Computed values

Crystal	Space group	Case	Method	Remark	Result	experiment
Ga2ScB3As6	P3m1	-	PW91	-	volume 19 Å³ per atom	-
T-lanthanum cuprate	I4/mmm	+1% uniaxial strain along [001]	r2SCAN meta-GGA	-	density of states within about 0.2 eV of the Fermi energy 0.142 states/eV per atom; ΔE vs. the undeformed cell 0.844 meV per atom; uniaxial tensile stress (negative in compression) 2.153 GPa	-
2H-silicon	-	+3.6% biaxial strain in the (0001) plane, other dimensions held	GGA-PBEsol	-	lowest zone-centre optic mode frequency (negative when imaginary) 99.26 cm^-1	-
titanium trichloride	-	freestanding sheet	DFT-LDA	-	E_vac − EF 5.3 eV	-
zirconium tungsten selenide (ZrWSe4)	-	freestanding sheet	HSE06 hybrid DFT	-	calculated band-gap energy 0.0 eV	-
Sr2BiTaO6	R-3	-	vdW-DF-cx	-	volume 15 Å³ per atom	-
trigonal Al6NP3Sb2	P3m1	at 4.5 GPa	SCAN	-	density of states within about 0.4 eV of the Fermi energy 0.093 states/eV per atom	-
rhombohedral iron cobalt aluminum arsenide (FeCoAl2As2)	R-3m	+1% biaxial strain in the (11-20) plane	GGA-PBE	-	calculated band-gap energy 0.0 eV	-
GaB3N2As2	Pmm2	-	r2SCAN meta-GGA	doubtful: it includes the strain energy of another functional's geometry	heat of formation 0.1 eV per atom	-
orthorhombic In2B2P3Sb	Cmm2	-	PET-OMAD-S (machine-learned potential)	-	incompressibility 79 GPa	-
trigonal Cd3BeS2Se2	P3m1	+1% biaxial strain in the (11-20) plane	HSE06@PBE	-	calculated direct band gap 1.676 eV	-
Eu6Pd6Si17	I-42m	-	PBE+U	-	heat of formation -0.2 eV per atom	-
tetragonal silver aluminum indium telluride (Ag2AlInTe4)	I-4	-1.6% biaxial strain in the (001) plane	r2SCAN meta-GGA	-	calculated band-gap energy 1.1 eV	-
GeSb2S4	-	sheet, +0.5% biaxial strain in its plane	HSE06@PBE	doubtful: the step to a band edge, which was taken from another method's bands, may not hold here	VBM depth below vacuum 6.3 eV	-
Hf4TiC5	Immm	+0.8% biaxial strain in the (100) plane	r2SCAN meta-GGA	-	a-axis length 3.229 Å; unit-cell edge length b 4.622 Å; unit cell dimension c 16.32 Å; mass density 11.21 g/cm3; ⟨dNN⟩ 2.283 Å; shortest Hf–neighbor distance in the first coordination shell 2.276 Å	-
Rb2Te	P63/mmc	-	PET-MAD-S 1.6 (machine-learned potential)	without LO-TO splitting	maximum zone-center phonon frequency (no LO-TO splitting) 109 cm^-1	-
cubic magnesium cadmium gallium oxide (MgCdGa4O8)	F-43m	-1% biaxial strain in the (001) plane	rSCAN	-	calculated band-gap energy 2.7 eV	-
tetragonal Ni-Hg-Zn compound NiHgZn2	P4/mmm	-	GGA-PBE	-	volume 16 Å³ per atom	-
Ge2SSe	-	freestanding sheet	GGA-PBE	-	a-axis length 3.841 Å; ⟨dNN⟩ 2.468 Å; thickness between the outermost atoms 2.498 Å; shortest S–neighbor distance in the first coordination shell 2.400 Å; maximum distance from S to its first-shell neighbors 2.520 Å	-
rock salt hafnium nitride	Fm-3m	on the lattice of ScN	DFT-LDA	without LO-TO splitting	maximum zone-center phonon frequency (no LO-TO splitting) 537 cm^-1	-
Y2CuGa8	P4/mmm	-	PET-MAD-S 1.6 (machine-learned potential)	-	volume 18 Å³ per atom	-
NiO	Fm-3m	-0.8% biaxial strain in the (110) plane	GGA-PBEsol	not the ground state	calculated band-gap energy 0.0 eV	unstrained NiO (rock salt, Fm-3m): band gap = 3.7 eV
SiGe	P3m1	at 3 GPa	PET-MAD-S 1.6 (machine-learned potential)	-	lowest zone-centre optic mode frequency (negative when imaginary) 60.15 cm^-1	-
YSc2InN4	R3m	-	GGA-PBE	-	heat of formation -1.2 eV per atom	-